## PbSnO2, two-dimensional structure, +1.6% biaxial strain in its plane
DFT (LDA) results
electron affinity (EA): 2.64 eV

## ordered W0.5Mo0.5Se2, two-dimensional structure
hybrid DFT (HSE06) results
electron affinity (EA): 3.53 eV

## BiSbTe3, sheet
DFT (LDA) results
electron affinity (EA): 4.78 eV

## CoCl2, sheet, +2% uniaxial strain in its plane, at right angles to a shortest lattice vector, other dimensions held
DFT (r2SCAN) results
electron affinity (EA): 5.44 eV

## MoSeTe, two-dimensional structure, +1.2% biaxial strain in its plane
DFT (r2SCAN) results
remark: doubtful
electron affinity (EA): 4.56 eV

## ordered MoS0.5Se1.5, two-dimensional structure, +3% uniaxial strain along a shortest lattice vector, other dimensions held
DFT-PBE results
remark: doubtful
electron affinity (EA): 4.04 eV

## WSeTe, two-dimensional structure
r2SCAN+D3(BJ) results
remark: doubtful
electron affinity (EA): 4.01 eV

## MoSTe, sheet, +1.5% biaxial strain in its plane
DFT (LDA) results
remark: doubtful
electron affinity (EA): 3.71 eV

## W2MoS3Se3, two-dimensional structure
DFT (r2SCAN) results
remark: doubtful
electron affinity (EA): 3.84 eV

## platinum ditelluride (PtTe2), two-dimensional structure
DFT (r2SCAN) results
electron affinity (EA): 4.08 eV

## moly disulfide (MoS2), two-dimensional structure
DFT (r2SCAN) results
electron affinity (EA): 4.36 eV

## cadmium diiodide (CdI2), two-dimensional structure
hybrid DFT (HSE06) results
electron affinity (EA): 3.42 eV

## Sc2SeTe2, two-dimensional structure, -2.4% uniaxial strain in its plane, at right angles to a shortest lattice vector
DFT-PBE results
remark: doubtful
electron affinity (EA): 4.72 eV

## ordered ZrSe1.5S0.5, two-dimensional structure, on the lattice of Pt2Se3S
DFT-PBEsol results
electron affinity (EA): 5.34 eV

## Cr4S3OBr4, two-dimensional structure
DFT-PBEsol results
remark: doubtful
electron affinity (EA): 5.25 eV

## SbAsSeTe2, sheet, on the lattice of SbScSeTe2
DFT-PBE results
electron affinity (EA): 4.42 eV

## GeBi2Se2Te2, two-dimensional structure
rev-vdW-DF2 results
remark: doubtful
electron affinity (EA): 4.39 eV

## Ga4N3Cl3, two-dimensional structure
DFT (LDA) results
remark: doubtful
electron affinity (EA): 4.51 eV

## PbO, sheet, +6% uniaxial strain in its plane, at right angles to a shortest lattice vector, other dimensions held
DFT (r2SCAN) results
electron affinity (EA): 2.05 eV

## CrPS4, sheet
DFT (LDA) results
electron affinity (EA): 5.02 eV

## CdMnCl4, two-dimensional structure, +2.4% biaxial strain in its plane
PW91 results
electron affinity (EA): 4.54 eV

## HfZrO4, sheet, +1% uniaxial strain in its plane, at right angles to a shortest lattice vector
DFT-PBEsol results
electron affinity (EA): 3.40 eV

## ZrSSe, two-dimensional structure
DFT-PBEsol results
remark: doubtful
electron affinity (EA): 5.24 eV

## WS2, sheet
DFT-PBE results
electron affinity (EA): 3.87 eV

## ordered InTe0.5Se0.5, two-dimensional structure, +2% biaxial strain in its plane
rSCAN results
remark: doubtful
electron affinity (EA): 4.50 eV

## ordered Cd0.5Mg0.5Cl2, two-dimensional structure, +0.8% biaxial strain in its plane
PBE+D3(BJ) results
electron affinity (EA): 3.76 eV

## BN, sheet
PBE0@PBE results
electron affinity (EA): 0.68 eV

## ordered In0.5Ga0.5S0.5Se0.5, two-dimensional structure, +1.2% uniaxial strain in its plane, at right angles to a shortest lattice vector
PBEsol+D3(BJ) results
remark: doubtful
electron affinity (EA): 4.72 eV

## Sb2Se3, sheet
PW91 results
electron affinity (EA): 4.51 eV

## gallium monotelluride (GaTe), two-dimensional structure, +1.5% biaxial strain in its plane
DFT-PBEsol results
electron affinity (EA): 3.88 eV

## indium(II) sulfide (InS), two-dimensional structure, -0.75% uniaxial strain in its plane, at right angles to a shortest lattice vector
DFT (r2SCAN) results
electron affinity (EA): 4.50 eV

## ordered Cd0.75Zn0.25Br2, two-dimensional structure
DFT (LDA) results
electron affinity (EA): 3.88 eV